Simulation summary

| compound | symmetry | system | method | remark | result |
|---|---|---|---|---|---|
| Sb2Te3 | R-3m | sheet, 2 layers | r2SCAN+rVV10 | - | ionisation energy 4.71 eV |
| Si6Ge5Sn | No. 156 | - | PET-OMat-S (machine-learned potential) | - | C44 41.25 GPa; ν_VRH 0.223; Vickers hardness HV from an empirical formula 6.998 GPa |
| ZrSi2-type hafnium digermanide | - | neutral germanium vacancy defect (8-fold site), 30-atom supercell | GGA-PBEsol | - | mean outward relaxation of the nearest neighbours around the defect -0.065 Å; maximum displacement of a host atom from its unrelaxed position 0.194 Å |
| InSbSTe2 | R3m | sheet, 2 layers | PBE+D3(BJ) | doubtful | vacuum work function 5.59 eV |
| MnFe3 | No. 123 | - | GGA-PBE | - | net magnetization 1.84 μ_B/atom |
| Al2CS | No. 166 | neutral sulfur vacancy defect, 28-atom supercell | GGA-PBEsol | doubtful: the average over energy may be far from the value at the Fermi level itself, and can even change the other way | density of states within about 0.4 eV of the Fermi energy 0.058 states/eV per atom |
| Al2GaP2As | No. 44 | (0 1 0) slab, 17.6-Å-thick slab | PET-OMat-S (machine-learned potential) | - | surface energy γ 0.91 J/m^2 |
| rutile-type osmium dioxide | - | (0 0 1) slab, 11.2-Å-thick slab | GGA-PBEsol | - | average nearest-neighbour interatomic distance 1.918 Å; slab thickness between the outermost nuclei 9.324 Å; shortest interatomic distance d_min 1.837 Å |
| HfZrO4 (HZO) | No. 11 | neutral oxygen vacancy defect (site 1 of 4), 24-atom supercell, referenced to the pure elements | GGA-PBEsol | - | formation enthalpy 5.96 eV |
| Al (aluminum) | - | (110) thin film, ~7 Å thick, outermost Al replaced by Ag | GGA-PBEsol | - | density of states within about 0.2 eV of the Fermi energy 0.346 states/eV per atom |
| W2MoGe2Si4 | No. 44 | (0 1 0) slab, 19.6-Å-thick slab | r2SCAN meta-GGA | doubtful: it includes the strain energy of another functional's geometry | surface energy γ 2.38 J/m^2 |
| Al2B2As3Sb | No. 8 | (0 1 0) slab, 7.4-Å-thick slab | GGA-PBEsol | - | electron affinity χ 4.49 eV |
| TiS (titanium(II) sulfide) | No. 187 | (11-20) slab, 6.5-Å-thick slab | DFT-LDA | - | surface energy γ 2.18 J/m^2 |
| Cd2SeTe | P3m1 | - | GLLB-SC | - | calculated E_gap 0.84 eV |
| hexagonal antiperovskite LiBa3N | - | - | GGA-PBEsol | - | density of states within about 0.4 eV of the Fermi energy 0.826 states/eV per atom |
| C | Fd-3m | (110) surface, 6.3 Å film, hydrogen-capped | HSE06@PBE | - | electron affinity χ 0.87 eV |